Task: estimate the optB88-vdW//rev-vdW-DF2 result for the surface reaction AlCl(ads) + H(ads) → Al(ads) + HCl(ads) on Cu(111) (remark: the same calculation in rev-vdW-DF2 missed its lab check; only an estimate, as no saddle converged; the top lies below the separated reactants or products).
Answer: activation barrier with respect to the separately adsorbed reactants 1.92 eV

Q: What does PBEsol ΔSCF on r²SCAN geometries give for a nearest-neighbor H_i–V_Ga pair in CuAu-type InGaAs2 (In and Ga in alternate (001) planes (the real alloy is mostly random), charge -2, atom: As with 1 Ga at 2.42 Å and 2 In at 2.60 Å, 2.3 Å from the defect) (remark: such values missed their lab check; one k-point can split like atoms by about 0.3 eV)?
A: The As 3d core-level binding energy shift from the defect-free crystal is -0.90 eV.

Q: What does r²SCAN+rVV10 give for a single Al adatom on clean Ge(100)-p(2×2) with buckled dimers (unreacted on the surface) (remark: this method missed its lab check)?
A: The adatom adsorption energy vs. free atom, sign chosen so that positive means bound is 3.00 eV.

Q: What does transition-state theory on r²SCAN+rVV10 give for the reaction HfCl4 → HfCl3* + Cl* at a full inhibitor layer of 1,2,4-triazole (bound by triazole → C2H3N3*; 3.8 per nm²), less one molecule per cell, on clean (0001) facet of Ru (at a gas pressure of 10 Pa, in a 1.57 nm² simulation cell) (remark: not checked against measurements; an unconfirmed saddle; the inhibitors move aside, over an unknown barrier; with estimated vibrations)?
A: The base-10 logarithm of the per-site net rate in s⁻¹ at 150 °C, assuming no competing reactions is 4.1, the base-10 logarithm of the per-site net rate in s⁻¹ at 250 °C, assuming no competing reactions is 3.9 and the base-10 logarithm of the per-site net rate in s⁻¹ at 350 °C, assuming no competing reactions is 3.6.

Task: estimate the LC-ωPBE-D3(BJ)/SMD//B3LYP-D4 result for H2PO4⁻-assisted hydrolysis of the Si–N bond in Si(NH2)3-N(SiH3)2 (a silicon nitride cluster model) in aqueous solution (plus 3 explicit H2O, etchant conc. 1 M, proceeding associatively) (remark: this method missed its lab check; the change with temperature is unreliable; probably overstates the barrier, as another protonated group would leave first; a lower path may exist; ωB97M-V's Si-N barriers are far below those from measured etch rates).
Answer: per-bond log10 TST rate (rate in s⁻¹) for 1 M etchant at T = 80 °C -6.6 and per-bond log10 TST rate (rate in s⁻¹) for 1 M etchant at T = 160 °C -2.7

Task: estimate the r²SCAN+rVV10 result for Y,Ti-codoped polar orthorhombic (Pca2_1) Hf0.5Zr0.5O2 with Y on 12.5% and Ti on 6.25% of the cation sites and compensating vacancies on 3.12% of the O sites (unstressed, one Hf13Zr13Y4Ti2O62 SQS, uniform polarization inversion, SA-type oxygen displacement across the cation planes, Pbcm structure on the path).
Answer: average anion displacement relative to the cations 0.765 Å and path-averaged dynamical charge of the anion -2.00 e

Q: What does HSE06 on r²SCAN+rVV10 geometries give for titanium-doped, cation-deficient Al0.75Sc0.25N, hexagonal BN-like polymorph with planarity enforced, 12.5% dopant and 4.17% compensating vacancies on cation sites (fully relaxed, single Al28Sc12Ti6N48 SQS) (remark: not checked against measurements)?
A: The relative energy with respect to the wurtzite phase is 27.6 meV per formula unit.

Q: What does r²SCAN+rVV10//rev-vdW-DF2 give for CH3C(O)NCH2 adsorbed on Rh(111) (remark: the same calculation in rev-vdW-DF2 missed its lab check on binding energies; the slab's lower magnetic state isn't used)?
A: The G_ads (harmonic), 10 Pa, 200 °C is -1.37 eV, the G_ads (harmonic), 10 Pa, 300 °C is -1.07 eV and the G_ads (harmonic), 10 Pa, 400 °C is -0.77 eV.